DFT results

According to r2SCAN, amorphous Ge38Ga29Se33 (remark: a learned potential made the glass) has a static dielectric constant of 17.3.

According to r²SCAN with HSE06's shift, (HfO2)0.6(ZrO2)0.25(SiO2)0.15 glass (remark: a learned potential made the glass) has a calculated Tauc gap of 5.37 eV and a refractive index at 633 nm of 2.049.